Simulation summary

PBEsol gives B2 Co1 Ir1 (P-6m2) a resistivity at 300 K of a square wire 8 nm wide of 16.3 μΩ cm.
PBEsol gives La1 N4 Os2 Sr1 (I4/mmm) a resistivity at 300 K of a square wire 8 nm wide of 18.6 μΩ cm.